{"formula": "wurtzite GaN", "sg": "P63mc", "case": "Al on Ga's site next to Li on Ga's site, charge 0, spin 1, about C1 symmetry, nucleus: Ga with 4 N at 1.92 to 1.94 Å, 1.94 Å from the atom with the most spin", "xc": "HSE06", "⁶⁹Ga quadrupole coupling constant [MHz]": 13.1, "electric field gradient asymmetry parameter": 0.56, "local spin population from Voronoi analysis [electrons]": -0.005, "atomic s spin population ρ_s (PAW sphere) [electrons]": -0.006, "PAW-sphere p spin population of the atom [electrons]": -0.010, "d contribution to the site's PAW-sphere spin magnetisation [electrons]": 0.010}